Simulation summary

gunningite (ZnSO4·H2O) | r2SCAN | self-trapping energy EST of a hole: 0.78 eV | self-trapped hole level depth: 2.21 eV